Computed values

Task: estimate the PBEsol result for rutile TiO2 with 2 Sc for Ti and 1 O vacancy in 8 formula units (lowest arrangement found, (101) film clamped to the lattice of RuO2, space group P1) (remark: not checked against measurements; the film keeps a shear from its dopants' order).
Answer: in-plane strain ε∥ applied via the basal lattice parameter (> 0 for tension) -3.88 % and in-plane epitaxial strain applied through c (positive for tension) 1.66 %